With HSE06 hybrid DFT, we obtain for hexagonal NaZnSb (P6₃mc, #186) a theoretical smallest direct gap of 0.61 eV, a D_calc of 5.09 g/cm3 and an energy relative to the most stable decomposition products of 12 meV atom⁻¹.
Calculations on tetragonal MgBeI₄ (I4₁/a, #88) with HSE06 hybrid DFT yield a theoretical smallest direct gap of 4.47 eV.
With HSE06 hybrid DFT, we obtain for Mg3Cr2N6 (P1) a theoretical smallest direct gap of 1.74 eV.
Calculations on triclinic Rb₂Ag(CN)₂ (P1̄, #2) with HSE06 hybrid DFT yield a theoretical smallest direct gap of 3.35 eV.
With HSE06 hybrid DFT, we obtain for Mg2Al2SbSe5 (P-3m1) a theoretical smallest direct gap of 1.03 eV.
With r2SCAN meta-GGA, we obtain for KAu(CN)2 (R-3) a theoretical smallest direct gap of 2.92 eV.
Calculations on rhombohedral Y₂Mg₂N₃Cl (R3̄m, #166) with HSE06 hybrid DFT yield a theoretical smallest direct gap of 2.71 eV.
With HSE06 hybrid DFT, we obtain for trigonal MgAl₂O(BO₃)₂ (P3̄1c, #163) a theoretical smallest direct gap of 6.79 eV, a D_calc of 2.52 g/cm3 and an energy relative to the most stable decomposition products of 21 meV atom⁻¹.